Computed values

CdTa2O6 (Imm2) by DD-PBE0 → calculated lowest direct bandgap 4.494 eV
CaMg2Te3 (P-3m1) by RS-DDH → calculated lowest direct bandgap 2.451 eV
Ca₂BN₂H (R-3m) by M06-SX → calculated lowest direct bandgap 4.537 eV
HfCs₂Br₅I (I4mm), +1% uniaxial strain along [110] by r2SCANh → calculated lowest direct bandgap 3.790 eV
GeSi₃ (R3m), -0.8% biaxial strain in the (0001) plane by hybrid DFT (HSE06) → calculated lowest direct bandgap 1.984 eV
LiAgS (Cmme) by hybrid DFT (HSE06) → calculated lowest direct bandgap 3.378 eV
ScGaCO (P63mc), on the lattice of ScAlCO by DD-PBE0 → calculated lowest direct bandgap 3.199 eV
HgCdSe₂ (Cm), -0.75% biaxial strain in the (001) plane by hybrid DFT (HSE06) → calculated lowest direct bandgap 0.681 eV